DFT results

fcc Rh(111)–C40 NbSi2(0001) contact, listed bottom to top, 3:1 surface-cell match, strain ≤ 1.5%, close-packed rows parallel / r²SCAN (remark: an idealized interface) / areal Bader charge density of the bottom Rh -6.4 e/nm² / net areal Bader charge of the upper NbSi2 layer 6.4 e/nm²